{"formula": "PdAuAl₂", "sg": "P4/mmm", "xc": "r2SCAN", "average volume per atom [Å^3/atom]": 15.1}